First-principles data

Calculations on a neutral vacant nickel site (next to 4 Fe, 4 Ni and 4 Pt) in Ni₃Pt₃Fe₂ (P4̄m2) (32-site supercell, all Δμ = 0 relative to the elemental phases) with PBE yield a formation energy of 1.6 eV.

Calculations on ordered InSb₀.₅As₀.₅ (P4̄m2) with PBEsol yield a lattice constant a of 4.454 Å and a lattice constant c of 6.326 Å.

With rVV10, we obtain for ordered Sn₀.₅Ge₀.₅F₂ (P2₁) a lattice constant a of 5.336 Å, a lattice constant b of 4.604 Å, a lattice constant c of 8.041 Å, a density of 4.494 g/cm³, a mean distance to the nearest neighbour of 2.031 Å and a β of the conventional cell of 90.22 °.

Calculations on SiGe₂ (C222₁) with PBEsol yield a highest zone-centre vibration of the computed cell of 401.4 cm⁻¹ and an energy of mixing from Ge and Si in the P43212 structure of 22.32 meV/atom.

With HSE06, we obtain for an isolated sheet of ordered InSbTe₂.₅Se₀.₅ a computed band gap of 0.9 eV.

With GLLB-SC, we obtain for Ge (germanium) (P4₃2₁2) a computed band gap of 0.5 eV.

With SevenNet-l3i5 (machine-learned potential), we obtain for ordered Sr₂Mg₀.₅Zn₀.₅N₂ (Cmmm) a transverse speed of sound in a polycrystal of 2.680 km/s and an elastic Debye temperature of 327.8 K.

With PBEsol, we obtain for the (110) facet of AlPdHf (F4̄3m) (d_slab = 10.9 Å) a mean distance to the nearest neighbour of 2.586 Å, a distance between the film's outermost nuclei of 8.500 Å and a shortest distance between two atoms of 2.537 Å.

With HSE06+D3(BJ), we obtain for ordered Cd₀.₅Hg₀.₅Se₀.₅Te₀.₅ (R3m) a computed smallest direct gap of 0.169 eV.

Calculations on a phosphorus-on-selenium substitution in beta-indium(II) selenide (P6₃/mmc) (on 1 of 16 sublattice sites) with LDA (remark: doubtful: the moment doesn't fit the electron count, so bands are partly filled on this k-mesh) yield a net spin moment of the cell of 0.556 μB and a largest spin moment on one atom of 0.119 μB.

Calculations on the (112̄0) facet of Si₂CGe (P3m1) (d_slab = 8.6 Å) with PBEsol yield a mean distance to the nearest neighbour of 2.063 Å, a distance between the film's outermost nuclei of 8.730 Å and a shortest distance between two atoms of 1.761 Å.

Calculations on As substituting for Te in CsAuTe (Pmma) (under -2.4% of biaxial strain in the (001) plane, 1 in 8) with PBEsol yield a net spin moment of the cell of 0.997 μB and a largest spin moment on one atom of 0.247 μB.

With LDA, we obtain for the (100) facet of Mo₂Ti₂CN₃ (Imm2) (d_slab = 7.2 Å) a work function of 4.1 eV.

With PBEsol, we obtain for the (010) surface of Sn2Ge3S2Te3 (Cm) (8.3 Å film) a surface energy of 0.3 J/m².

With revPBE, we obtain for the (111) surface of Na2Te (Fm-3m) (16.4 Å film) (remark: doubtful: it includes the strain energy of another functional's geometry) a surface energy of 0.1 J/m².

With PBE, we obtain for the (100) facet of Mo₃TiCN (Imm2) (d_slab = 8.5 Å) a density of states within about 0.2 eV of the Fermi level of 0.788 states/eV per atom.